[HSE] Sr2MnSnO6 (strontium manganese tin oxide) (space group #123): calculated least direct gap = 1.68 eV, calculated band gap with spin-orbit coupling = 1.67 eV
[HSE] CsZnVP6O18 (space group #1): calculated least direct gap = 3.53 eV
[HSE] Li2MnV(PO4)2(OH)2 (space group #2): calculated least direct gap = 2.74 eV
[HSE] NaLiNb2Te4 (sodium lithium niobium telluride) (space group #164): calculated least direct gap = 1.15 eV, calculated band gap with spin-orbit coupling = 0.80 eV, calculated least direct gap with spin-orbit coupling = 1.00 eV
[HSE] KInGa2Cl8 (potassium indium gallium chloride) (space group #164): calculated least direct gap = 4.91 eV, calculated band gap with spin-orbit coupling = 4.54 eV
[r2SCAN+rVV10] C8H8Cl2CuNO2 (space group #2): calculated least direct gap = 1.71 eV
[HSE] NaCaPO4 (space group #63): calculated least direct gap = 6.66 eV, calculated band gap with spin-orbit coupling = 6.66 eV
[HSE] La2CdCoO6 (lanthanum cadmium cobalt oxide) (space group #148): calculated least direct gap = 2.77 eV
[r2SCAN+rVV10] Y6IrI10 (yttrium iridium iodide) (space group #2): calculated least direct gap = 0.22 eV, calculated band gap with spin-orbit coupling = 0.16 eV
[HSE] Y3ONSe2 (space group C2/m): calculated least direct gap = 3.04 eV, calculated band gap with spin-orbit coupling = 3.01 eV
[HSE] CaTiTeO6 (space group #149): calculated least direct gap = 4.59 eV, calculated band gap with spin-orbit coupling = 4.30 eV, calculated least direct gap with spin-orbit coupling = 4.58 eV
[r2SCAN+rVV10] C13H12ClN3O3 (space group Cc): calculated least direct gap = 2.72 eV
[HSE] MnTi3O8 (manganese titanium oxide) (space group #186): calculated least direct gap = 3.57 eV
[HSE] Gd10S19 (space group P42/n): calculated least direct gap = 1.24 eV
[HSE] CuPtRhS4 (copper platinum rhodium sulfide) (space group #74): calculated least direct gap = 1.54 eV, calculated band gap with spin-orbit coupling = 1.34 eV, calculated least direct gap with spin-orbit coupling = 1.57 eV
[HSE] C7H12AgN5S3 (space group P-1): calculated least direct gap = 4.69 eV, calculated band gap with spin-orbit coupling = 4.56 eV
[HSE] Rb3LiPu2S6 (space group C2/m): calculated least direct gap = 1.77 eV
[HSE] MnTh2N4 (manganese thorium nitride) (space group #139): calculated least direct gap = 0.79 eV, calculated band gap with spin-orbit coupling = 0.56 eV
[HSE] CsBeCl3 (space group C2/m): calculated least direct gap = 7.46 eV, calculated band gap with spin-orbit coupling = 7.36 eV
[GW (G0W0 from r2SCAN)] FeTiO3 (iron titanium oxide) (space group #1): calculated least direct gap = 1.14 eV, calculated band gap with spin-orbit coupling = 1.06 eV, quasiparticle weight at valence top = 0.55, quasiparticle weight at conduction bottom = 0.64
[HSE] BaZnCo2F8 (barium zinc cobalt fluoride) (space group #2): calculated least direct gap = 4.70 eV
[HSE] RbPtIrO6 (space group P312): calculated least direct gap = 1.16 eV, calculated band gap with spin-orbit coupling = 0.24 eV, calculated least direct gap with spin-orbit coupling = 0.52 eV
[r²SCAN] Cs3WH7 (cesium tungsten hydride) (space group #42): calculated least direct gap = 1.84 eV, calculated band gap with spin-orbit coupling = 1.76 eV
[HSE] Ag2FeCrO4 (silver iron chromium oxide) (space group #164): calculated least direct gap = 2.71 eV